Calculated properties

Within r²SCAN, TaCoGe2 in P4/nmm, tetragonal (same cell size and shape as HfCoGe2) is found to have an elastic tensor component C33 of 207.9 GPa, an elastic tensor component C44 of 92.76 GPa, a Poisson's ratio (Voigt–Reuss–Hill average) of 0.235, a longitudinal wave velocity of the polycrystalline aggregate of 4.840 km/s, an aggregate shear-wave velocity V_S of 2.849 km/s and a θ_D^el of 376.2 K.

Within GGA-PBEsol, W3Si4 in I4/mmm is found to have an elastic tensor component C33 of 501.0 GPa, an elastic tensor component C44 of 223.1 GPa, a Poisson's ratio (Voigt–Reuss–Hill average) of 0.193, a longitudinal wave velocity of the polycrystalline aggregate of 6.576 km/s, an aggregate shear-wave velocity V_S of 4.055 km/s and a θ_D^el of 557.0 K.

Ni12AlAs3 in P4/mmm was studied in r²SCAN, where its elastic tensor component C33 equals 288.1 GPa, its elastic tensor component C44 equals 95.37 GPa, its Poisson's ratio (Voigt–Reuss–Hill average) equals 0.323, its longitudinal wave velocity of the polycrystalline aggregate equals 5.930 km/s, its aggregate shear-wave velocity V_S equals 3.031 km/s and its θ_D^el equals 453.0 K.

Within HSE, Ba2Pd6GeAs in R-3m, rhombohedral is found to have an elastic tensor component C33 of 114.8 GPa, an elastic tensor component C44 of 21.00 GPa, a Poisson's ratio (Voigt–Reuss–Hill average) of 0.376, a longitudinal wave velocity of the polycrystalline aggregate of 3.831 km/s, an aggregate shear-wave velocity V_S of 1.710 km/s and a θ_D^el of 205.4 K.

Mo6SnSi in P4/mmm was studied in GGA-PBEsol, where its elastic tensor component C33 equals 298.1 GPa, its elastic tensor component C44 equals 101.1 GPa, its Poisson's ratio (Voigt–Reuss–Hill average) equals 0.390, its longitudinal wave velocity of the polycrystalline aggregate equals 5.701 km/s, its aggregate shear-wave velocity V_S equals 2.419 km/s and its θ_D^el equals 327.2 K.

TiNb2AlC2 in P63/mmc (on the lattice of TiMo2AlC2) was studied in GGA-PBEsol, where its elastic tensor component C33 equals 448.6 GPa, its elastic tensor component C44 equals 193.9 GPa, its Poisson's ratio (Voigt–Reuss–Hill average) equals 0.246, its longitudinal wave velocity of the polycrystalline aggregate equals 8.727 km/s, its aggregate shear-wave velocity V_S equals 5.065 km/s and its θ_D^el equals 733.5 K.

Within rev-vdW-DF2, TlPb2F5 in I4/mmm, tetragonal is found to have an elastic tensor component C33 of 32.40 GPa, an elastic tensor component C44 of 6.39 GPa and a Poisson's ratio (Voigt–Reuss–Hill average) of 0.305.

ScPt5As in P4/mmm, tetragonal (same cell size and shape as ScPt5P) was studied in HSE, where its elastic tensor component C33 equals 389.2 GPa, its elastic tensor component C44 equals 98.52 GPa, its Poisson's ratio (Voigt–Reuss–Hill average) equals 0.331, its longitudinal wave velocity of the polycrystalline aggregate equals 4.848 km/s, its aggregate shear-wave velocity V_S equals 2.435 km/s and its θ_D^el equals 326.7 K.

Y2Pb in P4/nmm was studied in r²SCAN, where its elastic tensor component C33 equals 134.2 GPa, its elastic tensor component C44 equals 36.06 GPa, its Poisson's ratio (Voigt–Reuss–Hill average) equals 0.233, its longitudinal wave velocity of the polycrystalline aggregate equals 3.870 km/s, its aggregate shear-wave velocity V_S equals 2.284 km/s and its θ_D^el equals 243.1 K.

Within r²SCAN, La2Ru3CoAl4 in P-4m2, tetragonal (same cell size and shape as La2Ru3CoGa4) is found to have an elastic tensor component C33 of 153.7 GPa, an elastic tensor component C44 of 13.86 GPa, a Poisson's ratio (Voigt–Reuss–Hill average) of 0.378, a longitudinal wave velocity of the polycrystalline aggregate of 4.738 km/s, an aggregate shear-wave velocity V_S of 2.097 km/s and a θ_D^el of 266.8 K.

Lu2GeSe in R-3m, rhombohedral was studied in HSE, where its elastic tensor component C33 equals 127.0 GPa, its elastic tensor component C44 equals 58.37 GPa, its Poisson's ratio (Voigt–Reuss–Hill average) equals 0.212, its longitudinal wave velocity of the polycrystalline aggregate equals 3.942 km/s, its aggregate shear-wave velocity V_S equals 2.383 km/s and its θ_D^el equals 273.0 K.

Ca2GeO4 in I4/mmm, tetragonal (at a pressure of 16 GPa) was studied in GGA-PBEsol, where its elastic tensor component C33 equals 415.9 GPa, its elastic tensor component C44 equals 94.86 GPa, its Poisson's ratio (Voigt–Reuss–Hill average) equals 0.283, its longitudinal wave velocity of the polycrystalline aggregate equals 8.716 km/s, its aggregate shear-wave velocity V_S equals 4.793 km/s and its θ_D^el equals 722.7 K.

Within GGA-PBEsol, Sr4ZnCdSn4O2S12 in P-4, tetragonal (same cell size and shape as Sr4ZnCdGe4O2S12) is found to have an elastic tensor component C33 of 102.6 GPa, an elastic tensor component C44 of 15.54 GPa, a Poisson's ratio (Voigt–Reuss–Hill average) of 0.355, a longitudinal wave velocity of the polycrystalline aggregate of 4.491 km/s, an aggregate shear-wave velocity V_S of 2.127 km/s and a θ_D^el of 250.6 K.

BaRu2GeP in I4mm, tetragonal was studied in GGA-PBEsol, where its elastic tensor component C33 equals 72.38 GPa, its elastic tensor component C44 equals 55.07 GPa, its Poisson's ratio (Voigt–Reuss–Hill average) equals 0.228, its longitudinal wave velocity of the polycrystalline aggregate equals 4.478 km/s, its aggregate shear-wave velocity V_S equals 2.657 km/s and its θ_D^el equals 324.9 K.

YZn2Al in P63/mmc was studied in GGA-PBEsol, where its elastic tensor component C33 equals 102.2 GPa, its elastic tensor component C44 equals 60.56 GPa, its Poisson's ratio (Voigt–Reuss–Hill average) equals 0.255, its longitudinal wave velocity of the polycrystalline aggregate equals 5.056 km/s, its aggregate shear-wave velocity V_S equals 2.899 km/s and its θ_D^el equals 363.4 K.

Within GGA-PBEsol, Zr2InC MAX phase in P63/mmc, hexagonal is found to have an elastic tensor component C33 of 233.5 GPa, an elastic tensor component C44 of 80.38 GPa, a Poisson's ratio (Voigt–Reuss–Hill average) of 0.217, a longitudinal wave velocity of the polycrystalline aggregate of 5.893 km/s, an aggregate shear-wave velocity V_S of 3.543 km/s and a θ_D^el of 445.8 K.

Within GGA-PBEsol, ZnHfO3 in R-3, rhombohedral is found to have an elastic tensor component C33 of 223.1 GPa, an elastic tensor component C44 of 26.83 GPa, a Poisson's ratio (Voigt–Reuss–Hill average) of 0.389, a longitudinal wave velocity of the polycrystalline aggregate of 5.156 km/s, an aggregate shear-wave velocity V_S of 2.199 km/s and a θ_D^el of 328.6 K.

Pd4Ag3Al in I4/mmm was studied in GGA-PBEsol, where its elastic tensor component C33 equals 182.2 GPa, its elastic tensor component C44 equals 86.58 GPa, its Poisson's ratio (Voigt–Reuss–Hill average) equals 0.367, its longitudinal wave velocity of the polycrystalline aggregate equals 4.575 km/s, its aggregate shear-wave velocity V_S equals 2.096 km/s and its θ_D^el equals 284.2 K.

Within HSE, Mg2RhAl3 in R-3m is found to have an elastic tensor component C33 of 227.9 GPa, an elastic tensor component C44 of 67.95 GPa, a Poisson's ratio (Voigt–Reuss–Hill average) of 0.229, a longitudinal wave velocity of the polycrystalline aggregate of 6.934 km/s, an aggregate shear-wave velocity V_S of 4.110 km/s and a θ_D^el of 530.5 K.

Sc3Ag2In in P4/mmm, tetragonal was studied in GGA-PBEsol, where its elastic tensor component C33 equals 104.1 GPa, its elastic tensor component C44 equals 56.65 GPa, its Poisson's ratio (Voigt–Reuss–Hill average) equals 0.318, its longitudinal wave velocity of the polycrystalline aggregate equals 4.560 km/s, its aggregate shear-wave velocity V_S equals 2.353 km/s and its θ_D^el equals 288.2 K.

YSc2As3 in I4/mmm was studied in r²SCAN, where its elastic tensor component C33 equals 198.1 GPa, its elastic tensor component C44 equals 45.66 GPa, its Poisson's ratio (Voigt–Reuss–Hill average) equals 0.227, its longitudinal wave velocity of the polycrystalline aggregate equals 5.691 km/s, its aggregate shear-wave velocity V_S equals 3.384 km/s and its θ_D^el equals 397.7 K.

Within GGA-PBEsol, Ag6Pd in R-3, rhombohedral is found to have an elastic tensor component C33 of 205.5 GPa, an elastic tensor component C44 of 32.94 GPa, a Poisson's ratio (Voigt–Reuss–Hill average) of 0.364, a longitudinal wave velocity of the polycrystalline aggregate of 4.063 km/s, an aggregate shear-wave velocity V_S of 1.880 km/s and a θ_D^el of 248.7 K.

Within GGA-PBEsol, RhIn2 in I4/mcm, tetragonal is found to have an elastic tensor component C33 of 159.8 GPa, an elastic tensor component C44 of 46.73 GPa, a Poisson's ratio (Voigt–Reuss–Hill average) of 0.314, a longitudinal wave velocity of the polycrystalline aggregate of 3.981 km/s, an aggregate shear-wave velocity V_S of 2.073 km/s and a θ_D^el of 256.5 K.

RaSnF6 in R-3, rhombohedral was studied in r²SCAN, where its elastic tensor component C33 equals 107.8 GPa, its elastic tensor component C44 equals 14.72 GPa, its Poisson's ratio (Voigt–Reuss–Hill average) equals 0.249, its longitudinal wave velocity of the polycrystalline aggregate equals 3.446 km/s, its aggregate shear-wave velocity V_S equals 1.993 km/s and its θ_D^el equals 264.8 K.